P_In near the Al2O3/In-terminated InP(001) interface, 0.9 Å into the InP from interface 1, the upper cation-terminated (001) face of InP against Al2O3, at a site bonded to 2 O + 2 P / HSE06 (remark: one site in one model; one charge is only metastable; includes a wider rearrangement of the stack; not converged with the cell's size; this method missed its lab check; includes rebonding) / vertical level above valence band of InP (charge -2 to -1): 1.03 eV / relaxation energy after the vertical transition (charge -2 to -1): 0.87 eV / mass-weighted displacement ΔQ between the charge states (-1/-2): 26.0 amu^½ Å